| crystal | case | theory | remark | mean Nb polar displacement ⟨u$_a$⟩ [Å] | average polar displacement of Nb along b [Å] | avg. Nb polar shift ∥ c [Å] |
|---|---|---|---|---|---|---|
| perovskite modification of RbNbO$_3$ | stress-free, space group Amm2, pseudocubic axes a ≤ b ≤ c | PBEsol | not checked against measurements; the perovskite cell is probably only metastable; one mode may be slightly unstable | 0.000 | 0.164 | 0.164 |